[transition-state theory on r2SCAN+rVV10] amorphous HfO₂ with 6.7 F/nm², etch step *HfF5 + HF(g) → *HfF5-F + H (on 1 O) (HF splitting its H-F bond), at a site where one Hf atom starts bonded to F at 1.89, F at 2.06, F at 2.09, F at 2.15, F at 2.16, O at 1.96 Å, 1.19 nm² cell (remark: not checked against measurements; one patch of a glass that a learned potential made; one site of one small amorphous model; the surface is metastable, as it has a lower form): log10 of the reaction rate per free site (s⁻¹) from the gas at 1 Torr and 600 °C = 4.4, log10 of the surface reaction rate constant in s⁻¹ at 25 °C, from the adsorbed state = 9.8, log10 of the surface reaction rate constant in s⁻¹ at 250 °C, from the adsorbed state = 10.8, log10 of the surface reaction rate constant in s⁻¹ at 600 °C, from the adsorbed state = 11.3
[r2SCAN on HSE06 geometries] sapphire (Al₂O₃), lanthanum on the aluminum site paired with hafnium on the aluminum site (La_Al–Hf_Al), charge +2, spin 1/2, about C1 symmetry, nucleus: O with 4 Al at 1.88 to 2.23 Å and 1 O at 2.08 Å, with the most spin: ¹⁷O quadrupolar coupling constant C_Q = -6.97 MHz, ∫(ρ↑ − ρ↓) dV over the atom's Voronoi cell = 0.457 electrons
[RPBE] C grain-boundary diffusion in the (112̄3)[11̄00] symmetric tilt GB of HCP Ru (remark: the same calculation in r2SCAN missed its lab check): ΔE_sub of C relative to the most stable C state there = 1.40 eV, interstitial carbon energy relative to the most stable carbon state there = 0.00 eV
[RPBE//r2SCAN+rVV10] α-cristobalite SiO₂(101) surface with 4.9 NH₂/nm², reaction N-H* + MgCp2 → N-Mg(C5H5)* + CpH (first ligand exchange), 1.63 nm² cell (remark: r2SCAN+rVV10 missed its lab check on barriers; the surface is metastable, as it has a lower form): activation barrier, largest rise from a minimum to a saddle = 0.86 eV, ΔE‡ relative to separated reactants = 1.22 eV, backward barrier, taken as the largest minimum-to-saddle rise = 0.43 eV, maximum rise in energy from any state to a later one on the full reaction and desorption profile = 1.22 eV
[DD-PBE0 on HSE06 geometries] diamond cubic Si, sulfur on a lattice site paired with platinum on a lattice site (S_Si–Pt_Si), charge +1, spin 1/2, about C1 symmetry, nucleus: Si with 4 Si at 2.35 to 2.37 Å, 5.97 Å from the atom with the most spin (remark: the isotropic part lacks core polarization): A_iso(²⁹Si) = -21.0 MHz, anisotropic ²⁹Si hyperfine constant b (A∥ = a + 2b) = -3.10 MHz
[HSE06 on r2SCAN geometries] amorphous indium gallium zinc oxide with an atomic ratio of In:Ga:Zn = 4:1:1, O atom (bonded to 3 In and 1 Ga; 2.93 Å from the defect) at an O vacancy (charge +2; the missing O was bonded to 2 In and 1 Ga; nearest metals In at 2.3 Å, Ga at 2.6 Å, In at 2.8 Å, Zn at 3.0 Å and In at 3.8 Å) (remark: such values missed their lab check; a learned potential made the glass): ¹⁷O C_Q = 4.29 MHz
[DD-PBE0 on HSE06 geometries] 4H-SiC, oxygen on the carbon site paired with magnesium on the silicon site (O_C–Mg_Si), 4H polytype, charge +1, spin 1/2, on the hexagonal site of C and the quasi-cubic site of Si, about C1 symmetry, nucleus: Si with 4 C at 1.86 to 1.90 Å, 1.86 Å from the atom with the most spin (remark: the isotropic part lacks core polarization): A_iso(²⁹Si) = 23.1 MHz, anisotropic ²⁹Si hyperfine constant b (A∥ = a + 2b) = -0.83 MHz
[hybrid DFT (HSE06)] one water molecule incorporated either molecularly or dissociatively (two OH) in amorphous GaZnO of composition Ga:Zn = 1:2, at a site beside a void where it rests at charge 0 as two hydroxyls, with O bonded to Zn at 1.98 Å, Zn at 2.00 Å, Zn at 2.11 Å, and O bonded to Zn at 1.89 Å, Zn at 1.94 Å, Zn at 2.22 Å (remark: a learned potential made the glass; not checked against measurements, and a related check on crystals missed; one site in one model): E(2 OH) − E(intact molecule) = -0.72 eV
[r2SCAN-D4/SMD//B3LYP-D4] the aqueous cleavage of the Si-O bond of Si(OSiH3)(CH3)2-OSiH3 (a cluster model of a low-k organosilicate) by H2PO4⁻, 3 further explicit waters, etchant at 1 mol/L, associative path (remark: this method missed its lab check; no saddle was found, so a constrained structure stands in for it; in ωB97M-V/SMD it lies below a neighboring minimum, so is no barrier from that side): Gibbs free energy of the first transition state (Si-O bond formation) relative to the separated reactants at 25 °C = 66.8 kJ/mol
[HISS] H at an interstitial site in amorphous In-W-Zn oxide (In:W:Zn = 3:1:2 at. ratio), 155-atom sample no. 6 (remark: a learned potential made the glass; not checked against measurements): E_c − E(+1/-1) between the ground-state sites of the two charge states (q = -1: hydride only) = 0.12 eV, (+1/-1) charge transition level below the conduction band minimum, between the most stable site of each charge state = 0.58 eV
[PBEsol on r2SCAN geometries] initially clean Al(111) surface with O at a coverage of 14.5 × 10¹⁴ cm⁻², recoil ejection of O from the surface, kick along the outward normal to the O atom, which has 3 O-Al bonds to the surface and is outermost, 0.83 nm² cell at 0 K (remark: the same calculation in r2SCAN missed its lab check on differences between elements' cohesive energies): unrelaxed removal energy of neutral O (all atoms fixed) = 8.88 eV
[rev-vdW-DF2] breakdown of (CH₃)₂NNH₂* into N(CH₃)₂* and NH₂* on an Rh(111) surface carrying a preadsorbed F layer of 9.9 atoms per nm², 1.01 nm² cell (remark: this method missed its lab check on clean surfaces' barriers; the barrier may be too high, as the path starts above the reactants' lowest state): E_TS − E_IS, with the adsorbed reactant as initial state = 1.32 eV, change in transition-state energy from the clean surface, with both energies relative to the gas = -0.46 eV
[hybrid DFT (HSE06)] monoclinic ZrO2 (P21/c), S on O's site, charge +1, spin 1/2, on the O site with 3 Zr at a mean 2.09 Å, about C1 symmetry, nucleus: O with 3 Zr at 2.07 to 2.17 Å, 3.03 Å from the atom with the most spin (remark: this charge is never the stable one): ¹⁷O isotropic hyperfine coupling constant = -6.14 MHz, axial component of the ¹⁷O hyperfine tensor, (A∥ − A_iso)/2 = -3.93 MHz, ¹⁷O quadrupolar coupling constant C_Q = 1.67 MHz, quadrupole asymmetry parameter = 0.51, ∫(ρ↑ − ρ↓) dV over the atom's Voronoi cell = 0.026 electrons, s-orbital spin population in the atom's PAW sphere = 0.001 electrons
[hybrid DFT (HSE06)] alpha-quartz GeO₂, interstitial ruthenium atom (Ruᵢ), in the lowest form on its migration path (remark: not checked against measurements): V_rel (q = +1, E_F = VBM) = 9.2 Å³, relaxation volume in charge state +1 with the Fermi level at the conduction band minimum = 18.2 Å³
[r2SCAN on HSE06 geometries] wurtzite AlN (P63mc), Hf on Al's site next to S on N's site, charge 0, spin 1, about C3v symmetry, nucleus: N with 4 Al at 1.93 to 1.96 Å and 1 Hf at 2.45 Å, 2.45 Å from the atom with the most spin (remark: in a test radical the isotropic part was over 25% off the all-electron value): a_iso(¹⁴N) = -0.09 MHz, dipolar hyperfine coupling T of ¹⁴N (A∥ = A_iso + 2T) = -0.48 MHz
[BEEF-vdW on rescaled rev-vdW-DF2 geometries] outward B diffusion step at the TiSi(210) surface terminated by Si and Ti, axes b < c < a, 1.0 B atoms/nm², from its most stable site 2.15 to 4.3 Å deep to that up to 2.15 Å deep (remark: not checked against measurements): ZPE-uncorrected overall barrier = 1.86 eV
[rev-vdW-DF2] the reaction Ni(CH2CHCH2)* → Ni* + CH2CHCH2* on Si-terminated NiSi2(111) precovered with 7.8 Si per nm², 1.15 nm² cell (remark: this method missed its lab check on clean surfaces' barriers; the surface itself rearranges; the saddle has no imaginary mode on a rigid slab; DFT didn't follow the whole path): E_TS − E_IS, with the adsorbed reactant as initial state = 1.22 eV, E_a of the reverse step, with the products adsorbed apart as the reference = 1.56 eV
[DD-r2SCAN] beta-Si3N4 (P63/m), Mg on Si's site next to Si on N's site, on the N site with 3 Si neighbours at a mean 1.74 Å, net spin 1 μB at charge -2 and 0 μB at charge -3 (remark: the pair isn't bound at some charges): (2-/3-) CTL above the VBM = 4.94 eV, (2-/3-) CTL below the CBM = 2.01 eV
[r2SCAN+rVV10] P (Cmce), black-phosphorus-type structure, axes a < c < b, in shear on (010) along [101], other stresses relaxed: stored elastic energy under 1.4% shear deformation = 0.0 meV/atom, stored elastic energy under 3.5% shear deformation = 0.3 meV/atom, stored elastic energy under 7% shear deformation = 1.4 meV/atom, stored elastic energy under 10.5% shear deformation = 3.4 meV/atom, stored elastic energy under 12.2% shear deformation = 4.8 meV/atom, stored elastic energy under 14% shear deformation = 6.2 meV/atom
[rev-vdW-DF2] clean Ni(111) single-crystal surface, ordered monolayer of the phosphonic acid C12H24F3O3P (R-PO(OH)2 → RPO3H* + ½ H2, R = 12,12,12-trifluorododecyl), 3.21 molecules per nm², 1 per cell (remark: not checked against measurements): average reaction energy per adsorbate (uncoated surface and gas as reference, negative = favourable) = -2.41 eV, area-normalized reaction energy with respect to the uncoated substrate and the vapor (negative values favorable) = -7.7 eV/nm², work function of the bare surface = 5.38 eV
[r2SCAN+rVV10] Si₀.₅Ge₀.₅(100) p(2×2) buckled-dimer surface with 4.9 Cl atoms nm⁻² adsorbed on the initially clean surface, 1.23 nm² cell (remark: from a provisional projection; one random arrangement of the alloy): average ICOHP of intact back bonds to Ge and Si before modification, for surface Si that bonds to 1 added Cl = -5.56 eV, ICOHP averaged over the intact back bonds from surface Si carrying 1 added Cl to its Ge and Si neighbors, after modification = -5.17 eV
[RPBE//r2SCAN+rVV10] (110)-oriented germanium in which every top surface atom carries one H atom, etch step (*Ge)(*GeH)2Ge(CH3) + HF(g) → (*Ge)(*GeH)GeF(CH3) + *GeH2 (HF breaking the Ge-Ge chain bond), 1.36 nm² cell (remark: not checked against measurements): adsorption energy E_ads before reaction (negative = exothermic) = -0.03 eV, E(product) − E(separated reactants) = 1.26 eV
[harmonic transition-state theory on optB88-vdW//rev-vdW-DF2] reaction Ir(MeCp)(cod)* → Ir(MeCp)* + cod* on Ir(111) precovered with 5.6 CO per nm², 1.61 nm² cell, cod: 1,5-cyclooctadiene (remark: the same calculation in rev-vdW-DF2 missed its lab check on clean surfaces' barriers; a lower path, on which other bonds change too, may exist; DFT didn't follow the whole path; may be too fast, as any rise to the separated fragments isn't counted): log10 of the forward rate coefficient in s⁻¹ at 200 °C = -4.8, log10 of the forward rate coefficient in s⁻¹ at 300 °C = -1.5, log10 of the forward rate coefficient in s⁻¹ at 400 °C = 0.9, log10 of the probability of reaction per impinging gas molecule at 300 °C, provided the layer does not block it = -8.8
[PBEsol ΔSCF on r2SCAN+rVV10 geometries] bare (101̄0) face of GaN, C atom (bonded to O and Mo, and to N of the surface) of intact adsorbed Mo(CO)6, coverage 1.01 per nm² (remark: not checked against measurements; less sure, as electrons probably drifted into a level that the hole pulls down): core-level C 1s binding-energy shift relative to C bonded to O and Mo in gaseous hexacarbonylmolybdenum = -1.62 eV
[HSE06 on r2SCAN geometries] amorphous In₂O₃ (a-In₂O₃), O atom (bonded to 4 In at 2.12 to 2.45 Å), defect-free, quenched sample 5 (remark: such values missed their lab check; a learned potential made the glass): ¹⁷O C_Q = -3.23 MHz